Calculated properties

Compound & Space group & Method & ΔE = E(FM) − E(lowest order, noncollinear included) [meV per magnetic atom] \\
\hline
Fe1 O4 P1 & Cc & r²SCAN+U & 15 \\
Tl4MnS3 & P3m1 & r2SCAN meta-GGA & 223 \\
FeCr3S6 & P-1 & r2SCAN meta-GGA & 109 \\
Al1 Fe1 Mn6 Si2 & I4/m & r2SCAN meta-GGA & 147 \\
Co1 F3 & C2 & r2SCAN meta-GGA & 141 \\
MnO & P-43m & r²SCAN+U & 395 \\
Cr2 Li4 O7 Tc1 & P1 & r²SCAN+rVV10 & 119 \\
Fe1 N2 Re1 & P-6m2 & r2SCAN meta-GGA & 0.0 \\